Within scalar-relativistic r2SCAN, a pair of neutral Na and In atoms in vacuum (lowest electronic state found, spin-unrestricted) is found to have a net unpaired electron count at an internuclear distance of 1.8 Å of 2, a net unpaired electron count at an internuclear distance of 2 Å of 2, a net unpaired electron count at an internuclear distance of 2.2 Å of 2, a net unpaired electron count at an internuclear distance of 2.4 Å of 2 and a net unpaired electron count at an internuclear distance of 2.6 Å of 2.
Within scalar-relativistic r2SCAN, a pair of neutral Sc and Y atoms in vacuum (lowest electronic state found, spin-unrestricted) is found to have a net unpaired electron count at an internuclear distance of 2 Å of 0.00, a net unpaired electron count at an internuclear distance of 2.2 Å of 4 and a net unpaired electron count at an internuclear distance of 2.4 Å of 4.
a pair of neutral Mg and W atoms in vacuum (lowest electronic state found, spin-unrestricted) was studied in scalar-relativistic CCSD(T) (remark: unlike r2SCAN's), where its net unpaired electron count at an internuclear distance of 1.1 Å equals 4.
a pair of neutral C and Pd atoms in vacuum (lowest electronic state found, spin-unrestricted) was studied in scalar-relativistic Hartree-Fock (remark: unlike r2SCAN's), where its net unpaired electron count at an internuclear distance of 0.7 Å equals 2, its net unpaired electron count at an internuclear distance of 1.1 Å equals 2, its net unpaired electron count at an internuclear distance of 1.2 Å equals 2, its net unpaired electron count at an internuclear distance of 1.3 Å equals 2, its net unpaired electron count at an internuclear distance of 1.4 Å equals 2 and its net unpaired electron count at an internuclear distance of 1.5 Å equals 2.
a pair of neutral Co and In atoms in vacuum (lowest electronic state found, spin-unrestricted) was studied in scalar-relativistic r2SCAN, where its net unpaired electron count at an internuclear distance of 0.35 Å equals 2, its net unpaired electron count at an internuclear distance of 0.4 Å equals 2, its net unpaired electron count at an internuclear distance of 0.5 Å equals 0.00, its net unpaired electron count at an internuclear distance of 0.6 Å equals 0.00, its net unpaired electron count at an internuclear distance of 0.7 Å equals 0.00 and its net unpaired electron count at an internuclear distance of 0.8 Å equals 2.
a free pair of neutral neon atoms (lowest electronic state found, spin-unrestricted) was studied in scalar-relativistic CCSD(T) (remark: unlike r2SCAN's), where its net unpaired electron count at an internuclear distance of 0.35 Å equals 0.00 and its net unpaired electron count at an internuclear distance of 0.4 Å equals 0.00.
a pair of neutral Mg and Sn atoms in vacuum (lowest electronic state found, spin-unrestricted) was studied in scalar-relativistic CCSD(T) (remark: unlike r2SCAN's), where its net unpaired electron count at an internuclear distance of 0.9 Å equals 0.00.
Within scalar-relativistic ωB97M-V, an isolated pair of neutral Se and Zr atoms (lowest electronic state found, spin-unrestricted) (remark: unlike r2SCAN's) is found to have a net unpaired electron count at an internuclear distance of 2.2 Å of 0.00.